Within r²SCAN+rVV10, the reaction Sr-O + H2 → Sr-H + H-O of one molecule with one Sr-O bond in glassy SrTiO3 (at one 2.36 Å bond picked as typical, with the attacked Sr bonded to 8 O, and the leaving O to 1 Ti and 3 Sr at angles of 102°, 110° and 118° to the bond, with the molecule beside it, before it reacts) (remark: a learned potential made the glass) is found to have a separation between the Sr under attack and the departing O of 2.36 Å, a Sr···H separation of the attacked centre and the guest molecule's attacking atom of 2.89 Å, an attacking hydrogen–transferred hydrogen separation of 0.76 Å and a distance of the transferred hydrogen atom from the leaving oxygen atom of 3.35 Å.